According to HSE06@PBE, the thallium indium chloride Tl₂InCl₃ [Cmmm] (lattice fixed to that of Tl₂InBr₃) has a calculated band gap Eg of 2.4 eV.
According to DFT-r2SCAN, the tantalum niobium carbide TaNbC₂ [Cm] (lattice fixed to that of TaNbN₂) has a calculated band gap Eg of 0.0 eV.
At the AM05 level, the zirconium nickel silicide ZrNiSi₂ [Pmn2₁] shows a calculated band gap Eg of 0.0 eV.
According to PET-OMat-S (machine-learned potential), ScB4P5 [R3m] has an atomic volume of 14 Å3/atom.
At the PW91 level, the Fe-Ni compound Fe₃Ni₂ [Immm] shows a density of states within about 0.2 eV of the Fermi energy of 0.865 states/eV per atom, a near-EF spin polarization of -51.71 % and a maximum site-projected spin moment of 2.668 Bohr magnetons. In experiments on Fe0.6Ni0.4 (alloy, Fm-3m), the ordered moment is 2.44 μB (polycrystal, for Fe, 298 K, disordered, neutron scattering).
According to DFT-r2SCAN, the W-Mo compound W₃Mo₅ [C2] ((001) biaxial strain, ε = -2.4%) has an atomic volume of 15 Å3/atom.
According to HSE06@PBE, dolomite-type MgCdC2O6 [R-3] (+5.4% shear strain between [1-100] and [0001]) has a calculated smallest valence-to-conduction band gap at the same k-point of 6.027 eV.
At the DFT-r2SCAN level, Cr₃Hf₂CN₄ [R-3m] shows a magnetic moment per atom of 0.9 μB/atom.
At the DFT-PBE level, YNbO4 [I-4m2] (remark: doubtful) shows an electron effective mass of 0.46 mₑ.
At the PBE+U level, EuNiAl4 [P21/m] shows an atomic volume of 18 Å3/atom.
According to DFT-PBEsol, NbWO5 [Amm2] (on the lattice of IrWO5) has a density of states within about 0.2 eV of the Fermi energy of 0.340 states/eV per atom.
According to WC, FeCo [Pm-3m] (on the lattice of FePd) has a magnetic moment per atom of 2.4 μB/atom. Measurements on unstrained FeCo (CuZn type, Pm-3m) find a saturation moment per atom of 2.35 μB (0 K, ordered state).
At the PET-OMat-S (machine-learned potential) level, Ti2Al3 [R-3m] shows a lowest zone-centre optic mode frequency (negative when imaginary) of 47.37 cm-1.
At the vdW-DF-cx level, Na₂GeO₃ (sodium germanate) [Cmc2₁] ((001) biaxial strain, ε = +3%) shows a calculated smallest valence-to-conduction band gap at the same k-point of 3.392 eV.
At the PBE+U level, the Eu-Pd-Au compound Eu₄Pd₁₃Au₉ [P-6m2] shows a magnetic moment per atom of 1.1 μB/atom.
According to DFT-PBE, TiO₂ (titania) [Fd-3m] (pressurized to 3 GPa) (remark: doubtful) has a mh* (harmonic average over directions) of 1.309 mₑ. In experiments on TiO2 (anatase, I41/amd) at ambient pressure, the hole mass is 0.8 m_e.
At the DFT-PBEsol level, the Sr-Ca-Hg-Bi compound SrCaHg₄Bi₄ [P2/m] (lattice fixed to that of SrCaCd₄Bi₄) shows an average nearest-neighbor distance of 2.939 Å and an average distance from the Hg site to its first coordination shell of 3.181 Å.
According to DFT-PBEsol, the niobium tungsten vanadium oxide Nb₂WVO₈ [Cmm2] has a calculated band gap Eg of 0.0 eV.
According to DFT-r2SCAN, NbWC [P3m1] has a density of states within about 0.2 eV of the Fermi energy of 0.344 states/eV per atom and an average electron speed at the Fermi level of 6.649 10⁵ m/s.
At the DFT (LDA) level, Nb2CrN3 [P-6m2] (at 4 GPa) (remark: doubtful) shows an atomic volume of 10 Å3/atom.
According to Stillinger-Weber (force field), the mercury zinc telluride HgZn₅Te₆ [Pm] has a shear modulus (VRH average) of 19.76 GPa, an E_VRH of 52.60 GPa, a Hill-averaged Poisson ratio of 0.331, a polycrystalline longitudinal elastic wave velocity vl of 3.575 km s⁻¹, a polycrystalline transverse sound velocity of 1.796 km s⁻¹ and a Debye characteristic temperature from elastic data of 194.7 K.
At the PBEsol+D3(BJ) level, cubic gallium(III) arsenide shows a calculated band gap Eg of 0.6 eV. Measurements on it find a band gap of 1.4 eV (300 K).
At the DFT-PBEsol level, InGaAs2 [P3m1] (on the lattice of InGaSb2) shows an elastic stiffness coefficient c44 of 21.43 GPa.
According to GFN1-xTB (tight binding), GaB3N3P [Pmm2] has a lowest zone-centre optic mode frequency (negative when imaginary) of -213.9 cm-1.